First-principles data

clean (10-10)-oriented GaN surface, surface Ga atom (bonded to 3 N, and to C of the adsorbate; 0.1 Å below the adsorbate-free surface's top heavy atom) beside intact adsorbed acetylacetone (enol), coverage 1.01 per nm² by r²SCAN ΔSCF on r²SCAN+rVV10 geometries (remark: its lab check passed, but had no case like this; at best metastable, as a reacted form is lower) => EB(Ga 2p3/2) − EB(substrate Ga 2p3/2) 0.46 eV, initial-state Ga 2p3/2 chemical shift referenced to the substrate signal 0.49 eV, final-state (screening) contribution to the Ga 2p3/2 binding energy shift from the substrate line -0.03 eV
hydroxyl-covered β-Ga2O3(010) slab with 5.8 terminal and 5.8 bridging OH per nm² of surface, surface Ga atom (bonded to 4 O, and to O of the adsorbate; 1.9 Å below the adsorbate-free surface's top heavy atom) beside the adsorbed product of the step OH* + MeSO3H → O3SMe* + H2O, coverage 0.73 per nm² by r²SCAN ΔSCF on r²SCAN+rVV10 geometries (remark: its lab check passed, but had no case like this; the product may have lower forms) => EB(Ga 2p3/2) − EB(substrate Ga 2p3/2) 0.51 eV, initial-state Ga 2p3/2 chemical shift referenced to the substrate signal 0.37 eV, final-state (screening) contribution to the Ga 2p3/2 binding energy shift from the substrate line 0.14 eV